DFT results

Crystal	Symmetry	System	Functional	Remark	Result
Sn₂GeSe₃	P3m1, No. 156	(11-20) facet, 8.2 Å film	HISS	-	computed E_g 1.40 eV
CsMnVCl₆	P312, No. 149	-	WC	-	net magnetic moment μ 0.78 μB/atom
PbSi₅Ge₆	P3m1, No. 156	neutral lead-on-silicon antisite defect (Pb_Si) (site 4 of 5), 36-atom cell, from the pure elements	PBEsol	doubtful: the cell's symmetry or starting geometry may have kept it from a lower structure	defect formation enthalpy ΔH_f 0.82 eV
Au₄Al₃	I4/mmm, No. 139	(1 1 0) facet, 9.8 Å film	PBEsol	-	surface energy σ 0.81 J m-2